## LaPt3Al2 (space group No. 191), Pb_Al defect, 1 in 12
DFT-PBEsol results
substitution energy E_sub: 2.56 eV

## NbWMo2C2 (space group No. 4), (001) face, 18.2 Å film
DFT-PBEsol results
E_surf: 3.55 J m-2

## NbW3Al2N6 (space group No. 1), neutral V_N defect (site 4 of 4), 36-atom cell
DFT-PBEsol results
remark: doubtful: it relaxed to a cell whose proportions differ from the given one's by over 8%
density of states N(E) averaged over approximately EF ± 0.4 eV: 0.336 states/eV per atom

## PuRh3 (space group No. 221), (111) face, 6.8 Å film
rev-vdW-DF2 results
work function Φ: 4.16 eV

## Hf4FeCu3 (space group No. 47), Cd_Cu defect (next to 4 Cu, 2 Fe and 8 Hf), 1 in 12
r2SCAN+SOC results
remark: doubtful: the cells may differ in a second way, such as a distortion that only some of them made, so their differences needn't come from the stated change
density of states N(E) averaged over approximately EF ± 0.4 eV: 0.713 states/eV per atom

## CsCl-type FeSi
MACE-MPA-0 (machine-learned potential) results
polycrystalline longitudinal sound velocity: 9.063 km/s
polycrystalline transverse sound velocity: 4.846 km/s
Debye temperature from elastic constants: 743.9 K
measured: FeSi (epsilon, P213): Debye temperature = 494 K (from Mössbauer f-factor, 300-850 K, Mössbauer spectroscopy)

## Pb3SnS3Se (space group No. 160), (11-20) face, 6.3 Å film
DFT-HSE06 results
remark: doubtful: the cell's symmetry or starting geometry may have kept it from a lower structure
E_surf: 0.39 J m-2

## montroydite (HgO), Cd_Hg defect, 1 in 16
HSE06+D3(BJ) results
calculated widest band gap in the vicinity of the Fermi level: 2.191 eV
calculated ε(lowest unoccupied) − ε(highest occupied): 2.191 eV
measured: undoped HgO (Pnma): band gap = 2.21 eV (300 K)